We ran r2SCAN+rVV10 on monoclinic C4H8ClCuOS (#14) and found that its n(Cu 3d) per atom summed over filled states is 9.8, its occupied Cu 3d band centre relative to the VBM is -1.12 eV, its n(H 1s) per atom summed over filled states is 0.6, its occupied H 1s band centre relative to the VBM is -6.02 eV, its n(C 2p) per atom summed over filled states is 2.8 and its occupied C 2p band centre relative to the VBM is -6.24 eV.
We ran r2SCAN meta-GGA on monoclinic Ta11Al4 (#10) and found that its n(Ta 5d) per atom summed over filled states is 4.0, its centroid of the occupied Ta 5d PDOS (E_F = 0) is -2.01 eV, its n(Al 3p) per atom summed over filled states is 2.4 and its centroid of the occupied Al 3p PDOS (E_F = 0) is -3.21 eV.
When Te (P63mc) is calculated with r2SCAN+rVV10, the n(Te 5s) per atom summed over filled states is 1.9, the occupied Te 5s band centre relative to the VBM is -11.35 eV, the n(Te 5p) per atom summed over filled states is 4.0 and the occupied Te 5p band centre relative to the VBM is -3.11 eV.
We ran r2SCAN meta-GGA on tetragonal Ag4ZnSn (#123) and found that its n(Sn 5p) per atom summed over filled states is 2.9 and its centroid of the occupied Sn 5p PDOS (E_F = 0) is -3.59 eV.
We ran r2SCAN meta-GGA on cubic YbNiCu4 (#216) and found that its n(Yb 5d) per atom summed over filled states is 2.5, its centroid of the occupied Yb 5d PDOS (E_F = 0) is -3.29 eV, its n(Yb 4f) per atom summed over filled states is 13.7, its centroid of the occupied Yb 4f PDOS (E_F = 0) is -0.32 eV, its n(Ni 3d) per atom summed over filled states is 9.0 and its centroid of the occupied Ni 3d PDOS (E_F = 0) is -0.98 eV.
We ran r2SCAN meta-GGA on orthorhombic Pd3AuGa2 (#72) and found that its n(Pd 4d) per atom summed over filled states is 9.3, its centroid of the occupied Pd 4d PDOS (E_F = 0) is -2.84 eV, its n(Au 5d) per atom summed over filled states is 9.6, its centroid of the occupied Au 5d PDOS (E_F = 0) is -4.92 eV, its n(Ga 4s) per atom summed over filled states is 1.2 and its centroid of the occupied Ga 4s PDOS (E_F = 0) is -6.69 eV.
When monoclinic Ca2TiIrO6 (#14) is calculated with r2SCAN meta-GGA, the n(Ti 3d) per atom summed over filled states is 2.1, the centroid of the occupied Ti 3d PDOS (E_F = 0) is -4.75 eV, the n(Ir 5d) per atom summed over filled states is 6.7, the centroid of the occupied Ir 5d PDOS (E_F = 0) is -3.79 eV, the n(O 2p) per atom summed over filled states is 5.1 and the centroid of the occupied O 2p PDOS (E_F = 0) is -4.15 eV.
When RbTl2AsBr6 (R-3) is calculated with r2SCAN+rVV10, the n(Rb 4p) per atom summed over filled states is 6.0, the occupied Rb 4p band centre relative to the VBM is -9.63 eV, the n(Tl 6s) per atom summed over filled states is 2.0, the occupied Tl 6s band centre relative to the VBM is -3.47 eV, the n(Tl 6p) per atom summed over filled states is 0.8 and the n(As 4s) per atom summed over filled states is 2.0.
When cubic HfTaTc2 (#225) is calculated with r2SCAN meta-GGA, the n(Hf 5d) per atom summed over filled states is 3.0, the centroid of the occupied Hf 5d PDOS (E_F = 0) is -2.30 eV, the n(Ta 5d) per atom summed over filled states is 3.8, the centroid of the occupied Ta 5d PDOS (E_F = 0) is -2.39 eV, the n(Tc 4d) per atom summed over filled states is 6.2 and the centroid of the occupied Tc 4d PDOS (E_F = 0) is -2.07 eV.
We ran r2SCAN meta-GGA on trigonal SrLaCu2Si2 (#164) and found that its n(La 5d) per atom summed over filled states is 2.1, its centroid of the occupied La 5d PDOS (E_F = 0) is -2.39 eV, its n(La 4f) per atom summed over filled states is 0.2, its centroid of the occupied La 4f PDOS (E_F = 0) is -1.43 eV, its n(Cu 3d) per atom summed over filled states is 9.7 and its centroid of the occupied Cu 3d PDOS (E_F = 0) is -3.11 eV.
We ran r2SCAN+rVV10 on tetragonal Rb4RhSbBr12 (#123) and found that its n(Sb 5p) per atom summed over filled states is 2.4, its n(Br 4p) per atom summed over filled states is 5.4 and its centroid of the occupied Br 4p PDOS (E_F = 0) is -2.28 eV.
When trigonal YbGa2H2 (#164) is calculated with r2SCAN meta-GGA, the n(Ga 4p) per atom summed over filled states is 2.2, the centroid of the occupied Ga 4p PDOS (E_F = 0) is -3.87 eV, the n(H 1s) per atom summed over filled states is 1.0 and the centroid of the occupied H 1s PDOS (E_F = 0) is -5.80 eV.
When rhombohedral La6PtO12 (#148) is calculated with r2SCAN meta-GGA, the n(O 2p) per atom summed over filled states is 4.7 and the occupied O 2p band centre relative to the VBM is -1.75 eV.
When monoclinic Ba5GaI5 (#12) is calculated with r2SCAN+rVV10, the n(Ba 5p) per atom summed over filled states is 6.0, the centroid of the occupied Ba 5p PDOS (E_F = 0) is -14.75 eV, the n(Ga 4s) per atom summed over filled states is 1.6, the centroid of the occupied Ga 4s PDOS (E_F = 0) is -4.92 eV, the n(Ga 4p) per atom summed over filled states is 3.9 and the centroid of the occupied Ga 4p PDOS (E_F = 0) is -0.33 eV.
When ZnIn6Bi (C2/m) is calculated with r2SCAN meta-GGA, the n(Zn 3d) per atom summed over filled states is 10, the centroid of the occupied Zn 3d PDOS (E_F = 0) is -7.54 eV, the n(In 5s) per atom summed over filled states is 1.3, the centroid of the occupied In 5s PDOS (E_F = 0) is -4.76 eV, the n(In 5p) per atom summed over filled states is 1.8 and the centroid of the occupied In 5p PDOS (E_F = 0) is -3.55 eV.
We ran r2SCAN+rVV10 on monoclinic Tl3AcBi2Te6 (#12) and found that its n(Ac 6d) per atom summed over filled states is 1.9, its n(Ac 5f) per atom summed over filled states is 0.4, its occupied Ac 5f band centre relative to the VBM is -3.25 eV, its n(Te 5s) per atom summed over filled states is 1.8, its occupied Te 5s band centre relative to the VBM is -10.51 eV and its n(Te 5p) per atom summed over filled states is 4.4.
When Ta2Ru3Ge (P4/mmm) is calculated with r2SCAN meta-GGA, the n(Ge 4p) per atom summed over filled states is 2.7 and the centroid of the occupied Ge 4p PDOS (E_F = 0) is -5.01 eV.
We ran r2SCAN meta-GGA on EuBeH4 (Pnma) and found that its n(Eu 5d) per atom summed over filled states is 1.3, its occupied Eu 5d band centre relative to the VBM is -5.27 eV, its n(Eu 4f) per atom summed over filled states is 6.9, its occupied Eu 4f band centre relative to the VBM is -0.20 eV, its n(H 1s) per atom summed over filled states is 1.1 and its occupied H 1s band centre relative to the VBM is -5.30 eV.
When rhombohedral MgRh2SnO6 (#146) is calculated with r2SCAN meta-GGA, the n(Rh 4d) per atom summed over filled states is 7.3, the occupied Rh 4d band centre relative to the VBM is -2.12 eV, the n(Sn 5s) per atom summed over filled states is 0.7, the occupied Sn 5s band centre relative to the VBM is -7.16 eV, the n(Sn 5p) per atom summed over filled states is 0.8 and the occupied Sn 5p band centre relative to the VBM is -5.53 eV.
We ran r2SCAN meta-GGA on NiPdPtGa (F-43m) and found that its n(Ga 4s) per atom summed over filled states is 1.2, its centroid of the occupied Ga 4s PDOS (E_F = 0) is -7.67 eV, its n(Ga 4p) per atom summed over filled states is 2.3 and its centroid of the occupied Ga 4p PDOS (E_F = 0) is -4.48 eV.
When monoclinic NaGaH3BP2O10 (#15) is calculated with r2SCAN meta-GGA, the n(B 2p) per atom summed over filled states is 1.1, the occupied B 2p band centre relative to the VBM is -6.24 eV, the n(P 3p) per atom summed over filled states is 1.1, the occupied P 3p band centre relative to the VBM is -5.03 eV, the n(O 2p) per atom summed over filled states is 5.0 and the occupied O 2p band centre relative to the VBM is -2.87 eV.
We ran r2SCAN+rVV10 on rhombohedral Y3In3TiSe8 (#166) and found that its n(Se 4p) per atom summed over filled states is 4.6 and its centroid of the occupied Se 4p PDOS (E_F = 0) is -3.39 eV.
We ran r2SCAN+rVV10 on trigonal Cs3Ag2CdBr9 (#164) and found that its n(Br 4p) per atom summed over filled states is 5.6 and its centroid of the occupied Br 4p PDOS (E_F = 0) is -1.85 eV.
When rhombohedral Sr3Cu2Ga7 (#166) is calculated with r2SCAN meta-GGA, the n(Cu 3d) per atom summed over filled states is 9.7, the centroid of the occupied Cu 3d PDOS (E_F = 0) is -3.29 eV, the n(Ga 4s) per atom summed over filled states is 1.2, the centroid of the occupied Ga 4s PDOS (E_F = 0) is -6.07 eV, the n(Ga 4p) per atom summed over filled states is 2.5 and the centroid of the occupied Ga 4p PDOS (E_F = 0) is -2.80 eV.
We ran r2SCAN meta-GGA on monoclinic NaPbVO5 (#15) and found that its n(Pb 6s) per atom summed over filled states is 0.9, its occupied Pb 6s band centre relative to the VBM is -6.72 eV, its n(Pb 6p) per atom summed over filled states is 0.8, its occupied Pb 6p band centre relative to the VBM is -3.36 eV, its n(V 3d) per atom summed over filled states is 2.9 and its occupied V 3d band centre relative to the VBM is -2.93 eV.
When monoclinic SrAuSbTe3 (#11) is calculated with r2SCAN+rVV10, the n(Au 5d) per atom summed over filled states is 9.8, the occupied Au 5d band centre relative to the VBM is -4.18 eV, the n(Sb 5s) per atom summed over filled states is 2.0, the occupied Sb 5s band centre relative to the VBM is -9.03 eV, the n(Sb 5p) per atom summed over filled states is 2.6 and the n(Te 5s) per atom summed over filled states is 1.9.
When triclinic C14H11NO3S (#2) is calculated with r2SCAN+rVV10, the n(N 2p) per atom summed over filled states is 3.6, the occupied N 2p band centre relative to the VBM is -6.10 eV, the n(S 3p) per atom summed over filled states is 3.7 and the occupied S 3p band centre relative to the VBM is -3.44 eV.
We ran r2SCAN meta-GGA on orthorhombic La2Rh3Si5 (#72) and found that its n(La 5d) per atom summed over filled states is 2.3, its centroid of the occupied La 5d PDOS (E_F = 0) is -2.89 eV, its n(La 4f) per atom summed over filled states is 0.2, its centroid of the occupied La 4f PDOS (E_F = 0) is -2.11 eV, its n(Rh 4d) per atom summed over filled states is 8.3 and its centroid of the occupied Rh 4d PDOS (E_F = 0) is -3.11 eV.
When orthorhombic LaZn (#63) is calculated with r2SCAN meta-GGA, the n(La 5d) per atom summed over filled states is 2.6, the centroid of the occupied La 5d PDOS (E_F = 0) is -1.30 eV, the n(La 4f) per atom summed over filled states is 0.1, the centroid of the occupied La 4f PDOS (E_F = 0) is -0.87 eV, the n(Zn 3d) per atom summed over filled states is 9.9 and the centroid of the occupied Zn 3d PDOS (E_F = 0) is -7.18 eV.
When tetragonal PbLaPaO2 (#107) is calculated with r2SCAN meta-GGA, the n(La 4f) per atom summed over filled states is 0.2, the centroid of the occupied La 4f PDOS (E_F = 0) is -3.39 eV, the n(Pa 6d) per atom summed over filled states is 1.8, the centroid of the occupied Pa 6d PDOS (E_F = 0) is -4.85 eV, the n(Pa 5f) per atom summed over filled states is 1.7 and the centroid of the occupied Pa 5f PDOS (E_F = 0) is -1.91 eV.
We ran r2SCAN meta-GGA on tetragonal TiFeIr6 (#123) and found that its n(Ti 3d) per atom summed over filled states is 2.8, its centroid of the occupied Ti 3d PDOS (E_F = 0) is -2.64 eV, its n(Fe 3d) per atom summed over filled states is 6.5, its centroid of the occupied Fe 3d PDOS (E_F = 0) is -3.62 eV, its n(Ir 5d) per atom summed over filled states is 7.9 and its centroid of the occupied Ir 5d PDOS (E_F = 0) is -3.41 eV.
We ran r2SCAN+rVV10 on monoclinic Cs3InO3 (#14) and found that its n(O 2p) per atom summed over filled states is 5.2 and its occupied O 2p band centre relative to the VBM is -0.82 eV.